Calculated properties

| compound | symmetry | system | theory | remark | surface energy σ [J/m^2] |
|---|---|---|---|---|---|
| CS₅Y₅ | C2/m, No. 12 | (0 1 0)-oriented surface, 8.1 Å film | HISS | doubtful: it includes the strain energy of another functional's geometry | 0.66 |